With r²SCAN, we obtain for Y3Ni8Al in R3m a DOS at the Fermi level of 0.74 per eV per atom.